PBEsol on r2SCAN geometries gives an excess Ru atom in non-crystalline La2O3 (cell average, taking the minimum-energy configuration from each cell) (remark: not checked against measurements; a learned potential made the glass; this method may prefer other sites) a (+4/+3) thermodynamic transition level above the valence band edge of 0.80 eV.